Calculated properties

Task: estimate the MS-PBEl result for an Ag atom occupying a Si lattice site in α-FeSi2 (1 in 16) (remark: doubtful: it includes the strain energy of another functional's geometry).
Answer: substitution energy 1.51 eV

Q: What does DFT (r2SCAN) give for a (110)-oriented slab of Ta5W4Ru (about 9 Å thick, with Co for the outermost Ru)?
A: The WF is 4.79 eV.

Task: estimate the r2SCAN+rVV10 result for TaMoS2Se2 [Pmc21, #26].
Answer: formation enthalpy -1.00 eV atom⁻¹

Q: What does DFT (r2SCAN) give for the (100) surface of CsRbPdSe2 [Imm2] (7.6 Å film)?
A: The average nearest-neighbor distance is 2.821 angstrom, the film thickness (nucleus to nucleus) is 7.009 angstrom and the minimum atomic pair distance r_min is 2.357 angstrom.

Task: estimate the HISS result for a S atom occupying a Se lattice site in a sheet of Si2Se (1 in 16).
Answer: theoretical largest spacing between adjacent energy levels near the Fermi level 1.035 eV and theoretical HOMO-LUMO energy gap ΔEHL 1.035 eV

Q: What does hybrid DFT (HSE06) give for a (10-10)-oriented slab of CaMgAu2 (about 9 Å thick (on the ordered crystal's own axes), with Cu for the outermost Au)?
A: The WF is 3.05 eV.

Q: What does DFT (r2SCAN) give for NiSeS [P213, #198]?
A: The lattice parameter along the a axis is 5.764 angstrom.

Q: What does DFT-LDA give for a Cu atom occupying a Mg lattice site (site 2 of 2) in Mg6CdZnO8 [Cmmm, #65] (1 in 12)?
A: The cell spin magnetic moment is 1 Bohr magnetons and the max. atomic spin moment ms is 0.579 Bohr magnetons.

Q: What does DFT (r2SCAN) give for the (100) surface of RhPd2Cu5 [I4/mmm] (3.8 Å film)?
A: The WF is 4.87 eV.

Q: What does TM give for Sc4HfN5 [Immm, #71]?
A: The density of states within about 0.4 eV of the Fermi energy is 0.140 states/eV per atom.

Q: What does r2SCAN+SOC give for VMo [Pmmn, #59]?
A: The density of states within about 0.2 eV of the Fermi energy is 0.802 states/eV per atom.

Q: What does DFT (r2SCAN) give for a Cd atom occupying a Ga lattice site in Ca5PdGa2 [Fmmm, #69] (1 in 8)?
A: The density of states within about 0.4 eV of the Fermi energy is 0.698 states/eV per atom.